Compound & Space group & System & Theory & Remark & Theoretical bandgap energy [eV] & expt. \\
\hline
Ru$_{2}$CoNiAl$_{4}$ & #139 & - & GGA-PBEsol & - & 0.00 & - \\
(001)-oriented Hf$_{2}$TiO$_{6}$ surface & #136 & 18.7 Å film & HSE06 & - & 4.11 & - \\
(10$\bar{1}$0)-oriented PtAu surface & #194 & 9.7 Å film & HISS & - & 0.00 & bulk Au0.5Pt0.5 (alloy): band gap = 0 eV (metallic, no gap) \\
(11$\bar{2}$0)-oriented AuCu$_{2}$Sn$_{3}$ surface & #148 & 10.9 Å film & HSEsol & - & 0.00 & - \\
(100)-oriented UPtGe surface & #44 & 4.3 Å film & GGA-PBEsol & - & 0.00 & - \\
(001)-oriented NaCdAs surface & #62 & 8.0 Å film & r²SCAN & - & 0.46 & - \\
NbWC$_{2}$ & #44 & - & MS2 & - & 0.00 & - \\
(010)-oriented Zr$_{2}$NiCu surface & #11 & 4.1 Å film & GGA-PBEsol & - & 0.00 & - \\
GaAlNAs & Pmn21 & - & HISS & doubtful & 0.26 & - \\
(110)-oriented Y$_{3}$ScIn$_{4}$ surface & #123 & 10.3 Å film & GGA-PBEsol & - & 0.00 & - \\
In$_{2}$PbF$_{4}$ & #139 & atomically thin sheet, 2 layers & HISS+SOC & - & 1.57 & - \\
V$_{2}$NbMoTe$_{8}$ & #25 & - & PBEsol+DMFT & - & 0.00 & - \\
(100)-oriented Tl$_{2}$CdGeS$_{4}$ surface & #121 & 3.8 Å film & GGA-PBEsol & - & 1.03 & - \\
Zr$_{3}$PtN & #63 & - & optPBE-vdW & - & 0.00 & - \\
ScSbSe$_{2}$S & #6 & - & LDA & - & 0.60 & - \\
rubidium bisulfide (RbHS) & #63 & (100) facet, 12.2 Å film & r²SCAN & - & 3.50 & - \\